When a substitutional Ni impurity at the Cu site in Cu10Te4S13 in Cm (2a (0, 0, 0), allowed μi giving the lowest defect ΔHf) is calculated with r2SCAN with HSE06 band edges (remark: further charges may be stable), the formation energy for EF in the middle of the band gap is 0.93 eV.
We ran r2SCAN with HSE06 band edges on a Sr vacancy in strontium scandium gallium sulfide (Sr2ScGaS5) in Cmc21 (4a (0, 0.12, 0), allowed μi giving the lowest defect ΔHf) (remark: further charges may be stable) and found that its formation energy for EF in the middle of the band gap is 1.23 eV.